Computed values

Crystal	Space group	Case	Method	Wavenumber of the lowest-lying optical phonon at the Brillouin zone centre (negative if imaginary) [cm^-1]
tetragonal CdHgZn2Se4	P-42m, no. 111	under +1.5% shear between [110] and [001]	HSE	35.22